| formula | space group | system | experimental value | functional | result |
|---|---|---|---|---|---|
| TlThN(001) slab | P4/nmm | - | - | r²SCAN | γ<sub>surf</sub> 0.85 J m-2 |
| MgSi<sub>23</sub>(100) slab | Pm-3n | - | - | r²SCAN | γ<sub>surf</sub> 1.15 J m-2 |
| MnCoP2 | Pmc21 | - | - | r²SCAN | net magnetic moment μ 0.00 Bohr magnetons per atom |
| Y<sub>4</sub>Ni<sub>3</sub>Ge | Pmm2 | - | - | r²SCAN | G-modulus 25 GPa; elastic modulus (E) 68 GPa |
| Ca<sub>2</sub>Ge<sub>3</sub>O<sub>8</sub> | C2/m | - | - | HSE06 | calculated minimum direct energy gap 5.45 eV |
| MgTa<sub>3</sub>Os<sub>4</sub>(001) slab | I4/mmm | - | - | r²SCAN | work function 3.45 eV |
| SrInP | P4/nmm | - | - | r²SCAN+rVV10 | net magnetic moment μ 0.00 Bohr magnetons per atom |
| Sc<sub>3</sub>FeGe<sub>3</sub>(20-1) slab | C2/m | - | - | r²SCAN | γ<sub>surf</sub> 1.07 J m-2 |
| YBi<sub>7</sub>Ge<sub>8</sub>Te<sub>20</sub> | P3m1 | - | - | r²SCAN+D4 | average volume per atom 31.8 Å^3/atom |
| ScHf<sub>2</sub>N<sub>3</sub> | P-3m1 | interstitial F atom (F<sub>i</sub>) | - | r²SCAN | binding energy E<sub>b</sub> of one inserted F atom 0.74 eV; relaxation volume of one F interstitial 11.7 Å3; total magnetic moment of the cell with one extra F atom relative to the pristine cell 0.00 μB |
| PdHg | P2<sub>1</sub>3 | - | PdHg (P4/mmm): formation enthalpy = -11.3 kcal/mol | r²SCAN | heat of formation -0.15 eV atom⁻¹ |
| Pb<sub>2</sub>ZrTiO<sub>6</sub> | P4mm | - | - | DD-RSH-CAM with spin-orbit coupling | calculated band-gap energy 3.65 eV |
| BaNiTeO<sub>6</sub>(11-22) slab | P312 | nonmagnetic calculation | - | r²SCAN+U | γ<sub>surf</sub> 1.07 J m-2 |
| beta-ZnP2 | P21/c | Li on Zn's site | - | the study of a defect (r²SCAN, against HSE06's band edges) | mid-gap defect formation energy in the most favourable chemical-potential limit 0.34 eV |
| AgIn<sub>3</sub>As<sub>2</sub>Se<sub>2</sub> | P-4m2 | - | - | QSGW | QSGW direct band gap 0.78 eV |
| MgZn<sub>4</sub>Te<sub>5</sub> | P3m1 | - | - | HSE06 | heat of formation -0.69 eV atom⁻¹ |
| MgZr<sub>2</sub>N(10-14) slab | R-3m | - | - | r²SCAN | work function 3.69 eV |
| La<sub>6</sub>TaO<sub>12</sub> | R-3 | - | - | r²SCAN+rVV10 | average volume per atom 15.9 Å^3/atom |
| Bi<sub>2</sub>GeTe<sub>4</sub> | R3m | - | Bi2GeTe4 (hexagonal, R-3m): density = 7.54 g/cm³ | r²SCAN+rVV10 | volumetric mass density 7.28 g/cm^3; energy above the lowest-energy combination of other phases 33 meV/atom; atomisation energy per atom 2.92 eV atom⁻¹ |
| In4PbBi3 | I4/mcm | - | - | r²SCAN+rVV10 | average volume per atom 29.1 Å^3/atom |
| V6CoPd | Pm-3 | (211) surface | - | r²SCAN | γ<sub>surf</sub> 2.64 J m-2 |
| monoclinic La<sub>2</sub>Ti<sub>2</sub>O<sub>7</sub> | - | - | - | r²SCAN | bulk modulus B 145 GPa |
| MgSbF5 | P21/c | - | - | r²SCAN | bulk modulus B 48 GPa |
| Ta<sub>2</sub>Ir<sub>3</sub>B<sub>5</sub>(101) slab | Imm2 | - | - | r²SCAN | γ<sub>surf</sub> 2.45 J m-2 |